a-SiO2 slab with 4.1 surface OH per nm², reaction O-H* + Cu(hfac)2 → O-Cu(hfac)* + Hhfac (Cu(hfac)2 = bis(hexafluoroacetylacetonato)copper), surface cell area 2.90 nm² by ωB97M-V//r²SCAN+rVV10 (remark: not checked against measurements; one patch of a glass that a learned potential made; the slab has a lower form) -> reaction energy (from the separated reactants to the adsorbed products) -0.43 eV, reaction energy (from the separated reactants to the separated products) 0.15 eV, desorption energy of the gaseous product 0.58 eV
a-HfO2 slab with 6.7 surface OH per nm², reaction O-H* + Ge2H6 → O-GeH3* + GeH4, A = 1.19 nm², P = 10 Pa by transition-state theory on rev-vdW-DF2//r²SCAN+rVV10 (remark: this method missed its lab check on sticking probabilities; a higher saddle may lie on the way; an approximate top, which may be no true saddle; one patch of a glass that a learned potential made) -> log10 of the net rate per site in s⁻¹, ignoring competing reactions (150 °C) -6.8, log10 of the net rate per site in s⁻¹, ignoring competing reactions (250 °C) -5.6, log10 of the net rate per site in s⁻¹, ignoring competing reactions (350 °C) -4.8, log10 of the net rate per site in s⁻¹, ignoring competing reactions (450 °C) -4.2
β-Si3N4(0001) (surface coverage per nm²: 6.0 Cl, 6.0 NH), reaction Ru(dmbd)(CO)3 → Ru(dmbd)(CO)2* + CO (Ru(dmbd)(CO)3 = tricarbonyl(2,3-dimethylbutadiene)ruthenium), surface cell area 1.50 nm² by r²SCAN+rVV10 -> Bader charge of the reacting Cl atom at the transition state -0.79 e, Bader charge of the reacting Ru atom at the transition state 0.80 e, Bader charge of the reacting C atom at the transition state 1.12 e
Si(100)-(2×1):Cl with one Cl per dimer atom, bis(cyclopentadienyl)ruthenium adsorbed, surface cell area 1.18 nm² by transition-state theory on r²SCAN+rVV10 (remark: not checked against measurements) -> Arrhenius activation energy of molecular desorption (250 °C) 0.46 eV, log10 of the prefactor of molecular desorption in s⁻¹ (250 °C) 16.4, log10 of the rate constant of molecular desorption in s⁻¹ (150 °C) 10.9, log10 of the rate constant of molecular desorption in s⁻¹ (250 °C) 12.0, log10 of the rate constant of molecular desorption in s⁻¹ (350 °C) 12.7